Calculated properties

| Formula | Symmetry | System | Method | Remark | ΔEf [eV] |
|---|---|---|---|---|---|
| hexagonal MoSSe | P6̄m2, #187 | neutral S-site vacancy (V_S), 24-atom simulation cell, with respect to the elemental phases | SevenNet-0+D3(BJ) (machine-learned potential) | - | 3.39 |
| hexagonal AlScN₂ | P6̄m2, #187 | neutral N-site vacancy (V_N) (next to 2 Al and 3 Sc), 48-atom simulation cell, with respect to the elemental phases | PET-OMat-S (machine-learned potential) | - | 2.88 |
| WMoTe4 | P-6m2 | neutral Mo-on-W antisite, 24-atom cell, from the pure elements | DFT (LDA) | doubtful: it includes the strain energy of another functional's geometry | -0.61 |
| trigonal ZnCdO₂ | P3m1, #156 | neutral O-site vacancy (V_O) (next to 1 Cd and 3 Zn), 32-atom simulation cell, with respect to the elemental phases | MACE-MPA-0 (machine-learned potential) | - | 3.71 |
| orthorhombic MoWTa₂P₄ | Amm2, #38 | neutral Ta-site vacancy (V_Ta) (site 1 of 2), 24-atom simulation cell, with respect to the elemental phases | DFT-PBEsol | - | 3.53 |
| WMo2ReS8 | Pmm2 | neutral H interstitial, 24-atom cell, from the pure elements | vdW-DF-C09 | doubtful: it includes the strain energy of another functional's geometry | 1.32 |
| trigonal GeBi₂Sb₂Te₇ | P3m1, #156 | neutral Sb on the Bi site (Sb_Bi) (site 2 of 2), 36-atom simulation cell, with respect to the elemental phases | rev-vdW-DF2 | - | 0.23 |
| rhombohedral TiZrN₂ | R3̄m, #166 | neutral N-site vacancy (V_N), 28-atom simulation cell, with respect to the elemental phases | DFT-PBEsol | - | 3.06 |
| LaPt4In | I-4m2 | neutral La vacancy, under +1% of biaxial strain in the (001) plane, 24-atom cell, from the pure elements | DFT-PBE | doubtful: it includes the strain energy of another functional's geometry | 2.91 |
| tetragonal Fe₇MnN₂ | P4/mmm, #123 | neutral Mn-site vacancy (V_Mn), 40-atom simulation cell, with respect to the elemental phases | MACE-MPA-0 (machine-learned potential) | - | 1.25 |
| GaAlNP | Pmm2 | neutral Ga vacancy, 32-atom cell, from the pure elements | DFT-PBE | doubtful: it includes the strain energy of another functional's geometry | 2.05 |
| orthorhombic SnAu | Cmcm, #63 | neutral Sn-site vacancy (V_Sn), biaxially strained by -1.5% in the (112̄0) plane, supercell of 32 atoms, tin-rich | PET-OMat-S (machine-learned potential) | - | 0.84 |
| 1T-PtTe₂ | - | neutral H in an interstitial position (Hᵢ), 27-atom supercell, Pt-rich conditions | SevenNet-0 (machine-learned potential) | - | 0.62 |
| rhombohedral MgGaInO₄ | R3m, #160 | neutral Mg-site vacancy (V_Mg), 28-atom simulation cell, with respect to the elemental phases | DFT-PBEsol | - | 9.20 |
| monoclinic Pt₄MoZrSi₆ | Pm, #6 | neutral Pt-site vacancy (V_Pt) (site 1 of 4), 24-atom simulation cell, with respect to the elemental phases | DFT-PBEsol | - | 3.02 |
| tetragonal Sr₂SeS | P4/nmm, #129 | neutral S-site vacancy (V_S) (site 1 of 2), 32-atom simulation cell, with respect to the elemental phases | MACE-MPA-0 (machine-learned potential) | - | 4.90 |
| monoclinic ReNa₅O₆ | C2/m, #12 | neutral Na-site vacancy (V_Na) (site 3 of 3), 36-atom simulation cell, with respect to the elemental phases | rSCAN | doubtful: it includes the strain energy of another functional's geometry | 4.22 |
| monoclinic AlSc₅N₆ | P2/m, #10 | neutral Sc-site vacancy (V_Sc) (site 2 of 3), 24-atom simulation cell, with respect to the elemental phases | DFT-r2SCAN | - | 10.34 |
| LaAlSi | I41md | neutral La-on-Al antisite, 30-atom cell, from the pure elements | WC | doubtful: it includes the strain energy of another functional's geometry | 2.45 |
| tetragonal GeSi₂C₂Sn | I4̄m2, #119 | neutral Ge-site vacancy (V_Ge), 54-atom simulation cell, with respect to the elemental phases | MACE-MPA-0 (machine-learned potential) | doubtful: it relaxed to a cell whose proportions differ from the given one's by over 8% | -0.10 |
| In2ScAlO4 | P-3m1 | neutral In-on-Sc antisite, 32-atom cell, from the pure elements | PW91 | doubtful: it includes the strain energy of another functional's geometry | 5.46 |
| monoclinic SnGe₉ | Cm, #8 | neutral Ge-site vacancy (V_Ge) (site 3 of 9), 30-atom supercell, Sn-rich conditions | DFT-PBEsol | - | 0.93 |
| rhombohedral LiSbTe₂ | R3̄m, #166 | neutral Li-site vacancy (V_Li), -1% biaxial epitaxial strain on (0001) (ordered-phase indexing), 28-atom simulation cell, elemental phases as reference | DFT-r2SCAN | doubtful: it includes the strain energy of another functional's geometry | 1.80 |
| trigonal Zn₆Te₅Se | P31m, #157 | neutral Zn-site vacancy (V_Zn) (site 3 of 3), 36-atom simulation cell, with respect to the elemental phases | DFT-PBEsol | doubtful | 2.07 |
| Al3GaO6 | Cm | neutral O vacancy (site 6 of 6), 30-atom cell, from the pure elements | DFT-PBEsol | - | 6.48 |
| NbS2 | - | neutral Nb-on-S antisite in a sheet, 36-atom cell, S-rich | DFT-r2SCAN | - | 6.31 |
| In₂Ni₃S₂ shandite | - | neutral In-site vacancy (V_In) (6-fold site), 28-atom simulation cell, with respect to the elemental phases | DFT-r2SCAN | doubtful | 1.54 |
| orthorhombic Al₅GaP₆ | C222, #21 | neutral Al on the P site (Al_P) (next to 3 Al and 1 Ga), 24-atom simulation cell, with respect to the elemental phases | PW91 | doubtful: it includes the strain energy of another functional's geometry | 3.68 |
| orthorhombic SnGe₃ | Fmm2, #42 | neutral Sn-site vacancy (V_Sn), 32-atom supercell, Sn-rich conditions | MACE-MPA-0 (machine-learned potential) | - | 1.54 |
| L12 NiPt₃ | - | neutral Ni on the Pt site (Ni_Pt), 32-atom supercell, Pt-rich conditions | DFT-PBE | - | 0.40 |
| orthorhombic CsBC₇ | Amm2, #38 | neutral Cs-site vacancy (V_Cs), 36-atom simulation cell, with respect to the elemental phases | DFT-r2SCAN | doubtful: it includes the strain energy of another functional's geometry | 2.06 |
| AlTaO4 | Pbcn | neutral Ta vacancy, 48-atom cell, from the pure elements | SCAN | doubtful: it includes the strain energy of another functional's geometry | 17.82 |